With r²SCAN, we obtain for the (100) surface of Sr2Ag2In (space group P4/mbm) (8.1 Å film) a work function of 2.5 eV.

With HISS, we obtain for the (110) surface of TiRu3Al2 (space group P4/mmm) (8.5 Å film) a work function of 4.7 eV.